Simulation summary

Task: estimate the DFT-r2SCAN result for interstitial N in Ga7AlAs8 [F-43m] (an ordered alloy).
Answer: distance between N and its nearest neighbor As in the +1 charge state 1.78 Å, distance between N and its nearest neighbor As in the 0 charge state 1.85 Å and distance between N and its nearest neighbor Al in the -1 charge state 1.83 Å